Calculations on a vacancy of Si next to interstitial H in 4H-SiC (P63mc) (4H polytype, charge -1, spin 1, on the hexagonal site of Si, about C3v symmetry, nucleus: H with 1 C at 1.10 Å, part of the defect, 2.49 Å from the atom with the most spin) with r2SCAN on HSE06 geometries yield a ¹H isotropic hyperfine coupling constant of 0.47 MHz, a ¹H anisotropic hyperfine constant b (A∥ = a + 2b) of 0.70 MHz and a spin density integrated over the atom's Voronoi cell of 0.034 electrons.
Calculations on ruthenium impurity atoms dissolved in hexagonal tantalum disilicide (P6₂22) (element-rich limits at μi = μi(pure element) or where a vacancy formation energy reaches zero, other compounds neglected) with PBEsol on r2SCAN geometries (remark: not checked against measurements) yield an equilibrium Ea for interstitial diffusion from the ground-state site, Ta-rich of 4.15 eV and an equilibrium Ea for interstitial diffusion from the ground-state site, Si-rich of 5.89 eV.